Computed values

crystal; case; theory; remark; shortest bond length In-P [Å]; longest bond length In-P [Å]; shortest bond length In-O (to the adsorbate) [Å]; longest bond length In-O (to the adsorbate) [Å]
clean InP(110); "surface In atom (bonded to 2 P, and to 2 O of the adsorbate; 0.2 Å below the adsorbate-free surface's top heavy atom) beside reacted O3 (split into 3 × O (on In and P)), surface coverage 0.68 nm⁻²"; r2SCAN+rVV10; other products may be lower; 2.49; 2.50; 2.17; 2.37